compound, case, theory, remark, ¹⁷O quadrupolar coupling constant C_Q [MHz]
amorphous 2:1:2 indium-gallium-zinc oxide, "O atom (bonded to 2 In and 1 Ga at 1.84 to 2.15 Å), defect-free, melt-quenched sample 5", LAK on r²SCAN geometries, such values missed their lab check; a learned potential made the glass, 5.65